First-principles data

Within r2SCAN meta-GGA, triclinic Pt₅Ge [#2] is found to have a volume-normalised absorption cross-section of a small spherical particle in water over 400–700 nm of 15 μm²/μm³ and a volume-normalised absorption cross-section of a small spherical particle in water over 700–1350 nm of 3.8 μm²/μm³. Within r2SCAN meta-GGA, tetragonal LaIr₄Sn₆ [#121] is found to have a volume-normalised absorption cross-section of a small spherical particle in water over 400–700 nm of 8.2 μm²/μm³ and a volume-normalised absorption cross-section of a small spherical particle in water over 700–1350 nm of 4.3 μm²/μm³.